{"compound": "rock-salt TiN", "space_group": "No. 225", "system": "(110) facet, slab thickness = 4.5 Å", "method": "DFT-PBEsol", "surface energy σ [J/m2]": 3.14}
{"compound": "pyrite-type PdSe2", "system": "(010) facet, slab thickness = 6.3 Å", "method": "PET-OMAD-S (machine-learned potential)", "surface energy σ [J/m2]": 0.30}
{"compound": "SiGe2N4", "space_group": "No. 11", "system": "(010) facet, slab thickness = 7.6 Å", "method": "DFT-r2SCAN", "remark": "doubtful: it includes the strain energy of another functional's geometry", "surface energy σ [J/m2]": 2.49}
{"compound": "beta-Ga2Se3", "system": "(010) facet, slab thickness = 18.0 Å", "method": "r2SCAN+D3(BJ)", "remark": "doubtful: it includes the strain energy of another functional's geometry", "surface energy σ [J/m2]": 0.48}
{"compound": "zinc-blende GaP", "space_group": "No. 216", "system": "(110) facet, slab thickness = 5.8 Å", "experimental value": "surface energy 0.94 J/m² ((110) face, fracture energy, fracture experiments)", "method": "MACE-MPA-0+D3(BJ) (machine-learned potential)", "surface energy σ [J/m2]": 1.01}
{"compound": "Fe5Mn", "space_group": "No. 10", "system": "(100) facet, slab thickness = 4.8 Å", "method": "DFT-PBEsol", "surface energy σ [J/m2]": 3.07}
{"compound": "ZrHfSr2O6", "space_group": "No. 14", "system": "(001) facet, slab thickness = 5.9 Å", "method": "DFT-PBE", "surface energy σ [J/m2]": 1.02}
{"compound": "TaVRu2", "space_group": "P4/mmm", "system": "(110) surface, 10.3 Å film", "method": "DFT-PBEsol", "surface energy σ [J/m2]": 2.90}
{"compound": "Zr2Fe", "space_group": "I4/mcm", "system": "(101) surface, 4.2 Å film", "method": "DFT-PBEsol", "surface energy σ [J/m2]": 1.87}
{"compound": "Mg3ZnO4", "space_group": "P4/mmm", "system": "(110) surface, 10.6 Å film", "method": "DFT-r2SCAN", "remark": "doubtful: it includes the strain energy of another functional's geometry", "surface energy σ [J/m2]": 1.02}
{"compound": "Co2Ru", "space_group": "No. 164", "system": "(0001) facet, slab thickness = 6.2 Å", "method": "DFT (LDA)", "remark": "doubtful: it includes the strain energy of another functional's geometry", "surface energy σ [J/m2]": 2.84}
{"compound": "CoIn2Na3O6", "space_group": "No. 12", "system": "(010) facet, slab thickness = 9.4 Å", "method": "PET-MAD-S 1.6 (machine-learned potential)", "surface energy σ [J/m2]": 1.51}
{"compound": "GaAlSbAs", "space_group": "R3m", "system": "(11-20) surface, 8.3 Å film", "method": "r2SCAN+D3(BJ)", "remark": "doubtful: it includes the strain energy of another functional's geometry", "surface energy σ [J/m2]": 0.76}
{"compound": "RbSO2F", "space_group": "No. 11", "system": "(001) facet, slab thickness = 13.6 Å", "method": "DFT-PBE", "remark": "doubtful: it includes the strain energy of another functional's geometry", "surface energy σ [J/m2]": 0.18}
{"compound": "ZnPtZr4", "space_group": "No. 12", "system": "(100) facet, slab thickness = 16.1 Å", "method": "DFT-PBE", "remark": "doubtful: it includes the strain energy of another functional's geometry", "surface energy σ [J/m2]": 2.23}
{"compound": "wurtzite AlAs", "space_group": "P63mc", "system": "(10-10) surface, 17.4 Å film", "method": "PET-OMat-S (machine-learned potential)", "surface energy σ [J/m2]": 0.63}